First-principles data

- 4H-SiC (space group P63mc), Zn_{Si}, 4H polytype, hexagonal (h) Si site, charge -1, 1 unpaired electron, no free-carrier scattering, 1e20 defects/cm³, averaged over directions: PBEsol (partly with r2SCAN force constants) + T-matrix and Boltzmann transport (remark: the same calculation in r2SCAN missed its lab check on dopants that give free carriers; the defect's scattering is probably a little low; leaves out scattering by the defect's spin or reorientation; rough, as its electronic state depends on the k-points; sensitive to a small gap between the defect's levels) phonon thermal conductivity at 200 K 279 W/mK, phonon thermal conductivity at 400 K 123 W/mK, phonon thermal conductivity at 600 K 84.9 W/mK